tetragonal BaNi₂P₄ (at the r2SCAN equilibrium geometry) was studied in r2SCAN + SOC, where its product of bulk resistivity and electron mean free path for current along a, with constant mean free path equals 18.6 ×10⁻¹⁶ Ω m², its product of bulk resistivity and electron mean free path for current along c, with constant mean free path equals 20.3 ×10⁻¹⁶ Ω m² and its ρλ product (constant mean free path, from the direction-averaged conductivity) equals 19.1 ×10⁻¹⁶ Ω m².
Within rev-vdW-DF2, CH3CH2CH2CH adsorbed on Ru/Si-terminated CsCl-type RuSi(110) (remark: this method missed its lab check) is found to have a ΔE_f [CH₄(g)/H₂(g) reference] of 2.93 eV.
A C atom (in C2H6NSi; bonded to 3 H and N; one of 2 alike) of reacted SiH3(NMe2) (split into C2H7NSi (on Ru) and 2 × H (on Ru)) on (2×2)-O/Ru(0001) (0.25 ML, hcp hollow) (0.99 nm⁻² coverage) was studied in r2SCAN+rVV10 (remark: other products may be lower), where its shortest C–H bond length equals 1.09 Å, its largest bonded C–H distance equals 1.10 Å, its bond length d(C-N) equals 1.46 Å and its perpendicular height above the outermost heavy atom of the adsorbate-free substrate equals 3.0 Å.
CrB-type ScSi in Cmcm (monocrystalline, zero surface specularity, mean over crystallographic orientations) was studied in RPBE + a Boltzmann size-effect model (remark: not checked against measurements; its bulk resistivity comes from a calculation that missed its lab check), where its thin-film resistivity at 295 K and 5 nm thickness equals 60.3 micro-ohm cm, its thin-film resistivity at 295 K and 10 nm thickness equals 45.7 micro-ohm cm, its thin-film resistivity at 295 K and 20 nm thickness equals 38.1 micro-ohm cm and its thin-film resistivity at 295 K and 50 nm thickness equals 33.7 micro-ohm cm.
An H atom (neighbours Ga at 1.62 Å (which has 3 O), Zn at 1.73 Å (3 O); nearest O at 2.69 and 2.69 Å) at an O vacancy holding one H (charge +1; as H on metal; the missing O was bonded to 1 In, 1 Ga and 1 Zn; nearest metals Ga at 1.6 Å, Zn at 2.1 Å, In at 2.5 Å, Zn at 3.0 Å and In at 3.6 Å) in underdense amorphous InGaZnO₄ of density 5.24 g/cm³ was studied in LAK on r2SCAN geometries (remark: such values missed their lab check, which had only other elements; a learned potential made the glass), where its ²H quadrupole coupling constant C_Q equals 0.086 MHz and its η_Q equals 0.23.
Within ωB97X-D3(BJ), gaseous GeH3Ph⁺ (doublet, cation of: phenylgermane) is found to have a Ge–H distance (center to ligand) of 1.530 Å, a Ge–C distance (center to ligand) of 1.981 Å, a C-Ge-H bond angle (min.) of 105 deg, a θ_max(C–Ge–H) of 107 deg, a min ∠H-Ge-H of 112 deg and a largest H–Ge–H bond angle of 114 deg.
interstitial H near the a-HfO₂/a-In₃GaZn₂O₈ interface (site in a-HfO₂ at 6.2 Å from interface no. 2, bound to 1 O in the +1 state and to 3 Hf in the -1 state) was studied in TASK (remark: one site in one model; one charge is only metastable; the H stays a proton, with its electrons on the stack's own atoms; a charge may be bound only by the small cell; the same calculation in HSE06 missed its lab check), where its ε(+1/0) − E_VBM, a-In₃GaZn₂O₈ equals 5.22 eV.
Within LAK on r2SCAN geometries, an O atom (bonded to 4 Zn; 3.01 Å from the defect) at an O vacancy holding one H (charge -1; as H on metal; the missing O was bonded to 1 In, 1 Ga and 2 Zn; nearest metals Ga at 1.9 Å, Zn at 2.0 Å, Zn at 2.3 Å, In at 2.9 Å and Zn at 3.5 Å) in In-Ga-Zn oxide (amorphous, 1:3:6 metal atomic ratio) (remark: such values missed their lab check; a learned potential made the glass; it may ionize in a larger cell; metals trap two of the electrons, and in HSE06 such forms are almost never as stable as charge +1) is found to have a ¹⁷O quadrupolar coupling constant C_Q of 1.09 MHz.
wurtzite-type Zn₀.₆₇Mg₀.₃₃O substituted with lithium on 4.17% of the cation sites and compensating oxygen vacancies on 2.08% of the oxygen sites (cell and ions relaxed to zero stress, one Zn₃₀Mg₁₆Li₂O₄₇ SQS cell, single ferroelectric domain) was studied in r2SCAN+rVV10 (remark: this method missed its lab check), where its d33 piezoelectric coefficient equals 17.7 pm/V, its d31 piezoelectric coefficient equals -7.9 pm/V, its d15 piezoelectric coefficient equals -11.2 pm/V and its thin-film piezoelectric coefficient d33,f along c, substrate-clamped equals 8.54 pm/V.
the isolated neutral Li–W diatomic system (lowest electronic state identified) was studied in scalar-relativistic r2SCAN, where its HOMO eigenvalue at an interatomic distance of 0.4 Å equals -5.90 eV, its HOMO eigenvalue at an interatomic distance of 0.45 Å equals -5.98 eV, its HOMO eigenvalue at an interatomic distance of 0.5 Å equals -5.61 eV, its HOMO eigenvalue at an interatomic distance of 0.6 Å equals -5.03 eV, its HOMO eigenvalue at an interatomic distance of 0.7 Å equals -4.73 eV and its HOMO eigenvalue at an interatomic distance of 0.8 Å equals -4.62 eV.
Within r2SCAN, C on Si's site next to F on C's site in 4H-SiC in P63mc (4H polytype, charge +3, on the Si site with 4 C at 1.88 to 1.89 Å and the C site with 4 Si at 1.88 to 1.90 Å) (remark: such values missed their lab check) is found to have a C 1s initial-state CLS (binding-energy scale, perfect-crystal reference) of one atom at a distance of 1.3 Å from the defect centre of 4.93 eV, a C 1s initial-state CLS (binding-energy scale, perfect-crystal reference) of one atom at a distance of 2.0 Å from the defect centre of 2.26 eV, an initial-state C 1s core-level binding-energy shift relative to the perfect crystal, averaged over 2 atoms 2.1 Å from the defect center of 2.37 eV, a mean C 1s BE shift vs. defect-free bulk in the initial-state approximation (2 atoms 3.2 Å from the defect centre, lower-valued of 2 groups at this distance) of 1.31 eV, an average initial-state C 1s core-level shift (CLS, binding-energy scale) from pristine bulk for 2 atoms in the shell 3.2 Å from the defect center, higher in value of the shell's 2 environments of 1.40 eV and an initial-state C 1s core-level binding-energy shift relative to the perfect crystal, averaged over 2 atoms 4.0 Å from the defect center of 1.19 eV.
surface-bound PH₃ on PtSi (011) in the b < a < c axis setting, Si-terminated was studied in detailed balance with unit sticking on r2SCAN+rVV10//rev-vdW-DF2 (remark: the same calculation in rev-vdW-DF2 missed its lab check on binding energies), where its log10 of the thermal desorption rate constant k_des in s⁻¹ at 200 °C equals 5.8, its log10 of the thermal desorption rate constant k_des in s⁻¹ at 300 °C equals 7.5 and its log10 of the thermal desorption rate constant k_des in s⁻¹ at 400 °C equals 8.6.